compound & symmetry & case & functional & remark & result \\
\hline
tetragonal InTi$_{4}$CuSe$_{8}$ & I$\bar{4}$m2, tetragonal & neutral Cu-on-Se antisite (next to 1 Cu and 3 Ti), 28-atom host supercell & DFT-HSE06 & - & net spin magnetic moment per cell 7 Bohr magnetons; maximum site-projected spin moment 0.929 Bohr magnetons \\
rhombohedral Hg$_{6}$CdTe$_{7}$ & R3m, rhombohedral & neutral Hg self-interstitial, 42-atom host supercell & DFT (LDA) & doubtful & net spin magnetic moment per cell 0.000 Bohr magnetons \\
rhombohedral PtZnSr$_{3}$O$_{6}$ & R$\bar{3}$c, rhombohedral & Cu-on-Zn substitution, 1 in every 4 substituted & DFT-r2SCAN & - & net spin magnetic moment per cell 1 Bohr magnetons; maximum site-projected spin moment 0.630 Bohr magnetons \\
Mg2Cd2S3Te & P3m1 & Sb substituting for Te, 1 in 4 & BEEF-vdW & doubtful: the moment doesn't fit the electron count, so bands are partly filled on this k-mesh & net spin magnetic moment per cell 0.557 Bohr magnetons; maximum site-projected spin moment 0.121 Bohr magnetons \\
BaInVF6 & P3m1 & neutral Cu interstitial, 27-atom cell & DFT-PBEsol & - & net spin magnetic moment per cell 7 Bohr magnetons; maximum site-projected spin moment 1.824 Bohr magnetons \\
trigonal W$_{2}$S$_{3}$Se & P3m1, trigonal & neutral H in an interstitial position, 24-atom host supercell & DFT-PBEsol & doubtful & net spin magnetic moment per cell 0.000 Bohr magnetons; maximum site-projected spin moment 0.000 Bohr magnetons \\
YLuO3 & R3c & neutral Lu vacancy, 30-atom cell & DFT-r2SCAN & - & net spin magnetic moment per cell 3 Bohr magnetons; maximum site-projected spin moment 0.712 Bohr magnetons \\
In2Al2PSb3 & Pm & neutral Sb vacancy (site 1 of 3), 32-atom cell & DFT-PBEsol & doubtful & net spin magnetic moment per cell 0.295 Bohr magnetons; maximum site-projected spin moment 0.027 Bohr magnetons \\